Task: estimate the r2SCAN result for a recoiling Si atom in SiGe (F-43m) (bonded to 4 Ge, 144-atom cell at 0 K, kicked along [0.34 0.92 -1], 49° from pointing at a bonded neighbour, on a line that passes 1.0 Å from the Si atom 3.8 Å ahead, one trajectory after a recoil of 10.9 eV) (remark: not checked against measurements).
Answer: stored energy E_stored of the displacement damage after structural relaxation 7.02 eV

Q: What does RPBE on r2SCAN geometries give for the nitrogen recoil atom in silicon nitride (β-Si3N4 structure, off the threefold axes, bonded to 3 Si, 182-atom cell at 0 K, kicked about 3° off [10-10], 74° from pointing at a bonded neighbour, on a line that passes 0.2 Å from the N atom 4.2 Å ahead, one trajectory after a recoil of 20.6 eV) (remark: not checked against measurements)?
A: The stored energy E_stored of the displacement damage after structural relaxation is 9.55 eV.

Q: What does PBEsol on r2SCAN geometries give for the aluminum recoil atom in alumina (corundum structure, bonded to 6 O, 190-atom cell at 0 K, kicked about 3° off [0001], 46° from pointing at a bonded neighbour, on a line that passes 0.1 Å from the Al atom 2.6 Å ahead, one trajectory after a recoil of 27.1 eV) (remark: not checked against measurements)?
A: The stored energy E_stored of the displacement damage after structural relaxation is 2.27 eV.